Computed values

- gadolinium iron boride GdFe3B2 in P6/mmm: r2SCAN spin-spiral energy gain over the lowest collinear state 0.0 meV per magnetic atom, twist rate of the spin spiral 0 ° per nm, angle away from parallel or antiparallel alignment for the spiral's nearest rotating spins 0.00 °, fraction of the spin-twist energy cost canceled by competing exchange interactions 85 %
- sodium tungsten technetium oxide Na2WTcO6 in P21/c: r2SCAN+U spin-spiral energy gain over the lowest collinear state 0.0 meV per magnetic atom, twist rate of the spin spiral 0 ° per nm, angle away from parallel or antiparallel alignment for the spiral's nearest rotating spins 0.00 °, fraction of the spin-twist energy cost canceled by competing exchange interactions 90 %
- V4SbTe3 in P63/mmc: r2SCAN+rVV10 spin-spiral energy gain over the lowest collinear state 0.0 meV per magnetic atom, twist rate of the spin spiral 0 ° per nm, angle away from parallel or antiparallel alignment for the spiral's nearest rotating spins 0.00 °, fraction of the spin-twist energy cost canceled by competing exchange interactions 10 %
- BaNi(SeO4)2 in R-3: r2SCAN+U spin-spiral energy gain over the lowest collinear state 0.0 meV per magnetic atom, angle away from parallel or antiparallel alignment for the spiral's nearest rotating spins 0.00 °, twist rate of the spin spiral 0 ° per nm
- calcium manganese beryllium phosphide CaMnBeP2 in P-3m1: r2SCAN spin-spiral energy gain over the lowest collinear state 0.0 meV per magnetic atom, angle away from parallel or antiparallel alignment for the spiral's nearest rotating spins 0.00 °, twist rate of the spin spiral 0 ° per nm
- Cu3FeGa2Rh2O9 in P-6m2: r2SCAN+U spin-spiral energy gain over the lowest collinear state 22.5 meV per magnetic atom, twist rate of the spin spiral 774 ° per nm, spin-spiral period 5 angstrom, angle away from parallel or antiparallel alignment for the spiral's nearest rotating spins 60 °
- Sc6Mn3Ni6RuGa2 in C2/m: r2SCAN spin-spiral energy gain over the lowest collinear state 12.6 meV per magnetic atom, twist rate of the spin spiral 222 ° per nm, spin-spiral period 16 angstrom, angle away from parallel or antiparallel alignment for the spiral's nearest rotating spins 28 °
- Mn3SiO8 in C2/c: r2SCAN+U spin-spiral energy gain over the lowest collinear state 0.0 meV per magnetic atom, fraction of the spin-twist energy cost canceled by competing exchange interactions 10 %, angle away from parallel or antiparallel alignment for the spiral's nearest rotating spins 0.00 °, twist rate of the spin spiral 0 ° per nm